DFT results

* LaAl4ScO9 (Cm, No. 8): hybrid DFT (HSE06) computed minimum direct band gap 3.544 eV